Task: estimate the LAK on r2SCAN geometries result for an O atom (bonded to 1 In, 1 Ga and 2 Zn; 2.87 Å from the defect) at an O vacancy (charge 0; the missing O was bonded to 1 Ga and 3 Zn; nearest metals Zn at 1.7 Å, Ga at 1.8 Å, Zn at 2.2 Å, Zn at 3.3 Å and Zn at 3.5 Å) in low-density non-crystalline InGaZnO4 (mass density 5.53 g/cm³) (remark: such values missed their lab check; a learned potential made the glass).
Answer: ¹⁷O QCC (C_Q) 2.07 MHz